Calculated properties

monolayer of MoS2, then modified (added O: 5.7 per nm²), recoil ejection of S from the surface, kick along the outward normal to the S atom, which has 2 S-Mo and 1 S-S bonds to the surface and lies 4.55 Å below the highest atom, 1.40 nm² cell at 0 K by r²SCAN molecular dynamics (remark: not checked against measurements) => outward kinetic energy of escaped sulfur (estimated, 6.802 eV recoil) 0.85 eV, outward kinetic energy of escaped sulfur (estimated, 7.177 eV recoil) 1.16 eV